formula  case  functional  shortest titanium-ruthenium distance [Å]  shortest titanium-aluminum distance [Å]  Bader partial charge on the Ti solute [e]  normal expansion relative to the clean grain boundary [Å]
Σ9(221)[1-10] STGB in CsCl-type RuAl with Ti substituted for Ru  1.25 solute atoms/nm²  r2SCAN  2.49  2.63  1.27  0.03